Computed values

rev-vdW-DF2 with spin-orbit coupling run on bilayer of GaSe-type Ga2SSe (S-Ga-Ga-Se from the bottom) on ZrS2 in AbC BccB stacking, sites lettered from the bottom, anions in capitals, strained to a common lattice (remark: not checked against measurements) finished: valence band edge vs. the vacuum level above the top surface (at 0.14 of the way along Γ→K) = -5.969 eV, VBM weight on layer 1 from the bottom = 13 %, VBM weight on layer 2 from the bottom = 87 %, vacuum-aligned CBM at M (top-side vacuum reference) = -5.188 eV, proportion of the conduction-band-edge state localised in layer 1 from the bottom = 99 %, proportion of the conduction-band-edge state localised in layer 2 from the bottom = 1 %